DFT results

1. tetragonal Ir2SrSi2 in I4/mmm, no. 139: r2SCAN+rVV10, for the best-conducting or the mean polarisation (remark: above a zero of ε1 at 2.00 eV that is too damped to count) energy of the lowest plasmon for the best-conducting or the mean polarisation 16.53 eV
2. monoclinic Ti4O7 in C2/m, no. 12: r2SCAN+U net moment 0.00 μB/atom
3. hexagonal SrNaSb in P-62m, no. 189: DFT-r2SCAN density-of-states mass of the electrons 0.38 mₑ, electron mass in the lightest direction 0.12 mₑ, electron mass in the heaviest direction 0.78 mₑ, electrons' distance to the next band at their edge 0.35 eV, density-of-states mass of the holes 0.73 mₑ, hole mass in the lightest direction 0.23 mₑ
4. half-Heusler BiPdLa: DFT-r2SCAN volume 27.7 Å³/atom
5. monoclinic AuLiAs2I8 in P2, no. 3: DFT-r2SCAN density 5.03 g/cm³, energy above competing phases 44 meV/atom, cohesive energy 2.07 eV/atom
6. tetragonal SnMgY in I4/mmm, no. 139: isotropic Eliashberg theory in r2SCAN superconducting temperature by isotropic Eliashberg theory 0.0 K
7. CuHgSi3As5 in P1, gap: HSE06, wavelength: 589, thickness: 500: an independent-particle absorption spectrum (r2SCAN, shifted to HSE06's gap) calculated height of the onset of absorption above the band gap 0.22 eV, spread of the onset of absorption between polarisations 0.31 eV, absorption coefficient at 589 nm 29.59 per μm, limiting solar efficiency of a film 500 nm thick 27.7 %, refractive index at 589 nm 4.80, birefringence at 589 nm 0.547
8. NiAs-type CrSe: r2SCAN+rVV10 states at Fermi level 0.307 per eV per atom
9. rhombohedral SnNa3Sb3Te7 in R3, no. 146: r2SCAN+rVV10 hole mass in the heaviest direction 0.38 mₑ, holes' distance to the next band at their edge 0.71 eV, electrons' least distance to the next band, among the states near their edge 0.07 eV, holes' least distance to the next band, among the states near their edge 0.45 eV, complexity factor of the electrons 17.1
10. rhombohedral MoPbCa2O6 in R3, no. 146: DFT-r2SCAN volume 13.7 Å³/atom
11. orthorhombic CaLiN in Pnma, no. 62: HSE06+D3 volume 13.3 Å³/atom
12. cubic Pt2Lu in Fd-3m, no. 227: DFT-r2SCAN calculated band gap 0.00 eV
13. orthorhombic InAsO4 in Cmcm, no. 63: DFT-PBE energy of formation -1.37 eV/atom; vs experiment: InAsO4 (phase not stated): formation enthalpy = -1.69 eV/atom (298 K)
14. orthorhombic SbSCl in Pna21, no. 33: r2SCAN+D4 density 4.07 g/cm³, energy above competing phases -8 meV/atom
15. SrZn2Ge2O7 in C2/c: DFT-r2SCAN density 4.89 g/cm³, energy above competing phases 18 meV/atom, cohesive energy 4.76 eV/atom
16. purple gold (Al2Au): phonons alone in r2SCAN, at 300 K mean free path of electrons at 300 K in r2SCAN 18.3 nm
17. La2Cu2Cl in P-6m2: DFT-r2SCAN density 5.84 g/cm³, energy above competing phases 10 meV/atom, states at Fermi level 0.68 per eV per atom
18. Ag2GaBSe4 in I-4: HSE06 with spin-orbit coupling excess of the least direct gap over the band gap by HSE06 with spin-orbit coupling 0.01 eV, narrowing of HSE06's band gap by spin-orbit coupling 0.07 eV
19. MnCl3 in P31: r2SCAN+rVV10, averaged at 300 K mean hole mass 1.81 mₑ
20. orthorhombic BaSiN2 in Cccm, no. 66: DFT-r2SCAN density 5.04 g/cm³, energy above competing phases 58 meV/atom, cohesive energy 5.39 eV/atom
21. SrNbO2N in I4cm: r2SCAN, at 0 K, by one route spontaneous polarisation 81.5 μC/cm²
22. rhombohedral HfTl2As2O6 in R-3m, no. 166: DFT-HSE06 net moment 0.00 μB/atom
23. orthorhombic SnSr3Te4 in Fmm2, no. 42: DFT-HSE06 calculated band gap 1.64 eV
24. orthorhombic BiSeBr in Pnma, no. 62: r2SCAN+rVV10 volume 32.7 Å³/atom